crystal	symmetry	system	theory	remark	result
RbSmO2	R-3m	interstitial Rb, in the growth that favours it most	r²SCAN with HSE06 band edges	further charges may be stable	formation energy in the +1 charge state with the Fermi level at the valence band maximum 0.27 eV
Cr4Rh4Ir5	I4/m, tetragonal	-	r²SCAN	-	rhodium electric field gradient (EFG) asymmetry parameter 0.23
GeS2	I-42d	holmium atom occupying a germanium lattice site	r²SCAN with HSE06 band edges	-	number of unpaired electrons outside 4f shells in charge state +3 0.00; number of unpaired electrons outside 4f shells in charge state 0 1; number of unpaired electrons outside 4f shells in charge state -1 0.00
Ra2CaPuO6	C2/m, monoclinic	-	r²SCAN shifted to the HSE06 gap	-	n∞ 2.01; electronic contribution to the dielectric constant 4.03; refractive index at 589 nm 2.06; long-wavelength birefringence 0.028; double refraction for 589 nm light 0.040; νd 26
MoMnIr2	P4/mmm, tetragonal	-	r²SCAN	-	EFG tensor eigenvalue Vzz for Mo -0.42 ×10²¹ V/m²; magnitude of e²qQ/h at the Mo site 0.222 MHz; highest Mo NQR frequency 0.067 MHz
Ba3P14	P21/c, monoclinic	-	r²SCAN + spin-orbit coupling	-	thermopower S (undoped, T = 900 K) -592 μV K⁻¹
Mg2ZnN2	I4/mmm, tetragonal	Gd_Zn, in equilibrium with the phases into which the crystal would decompose	r²SCAN with HSE06 band edges	-	formation energy in the +1 charge state with the Fermi level at the valence band maximum 2.63 eV
ZWP	Pbcn, orthorhombic	Nb_Zr	r²SCAN with HSE06 band edges	further charges may be stable	(+/0) thermodynamic transition level above the valence band edge 3.87 eV; (+/0) thermodynamic transition level below the conduction band edge 1.41 eV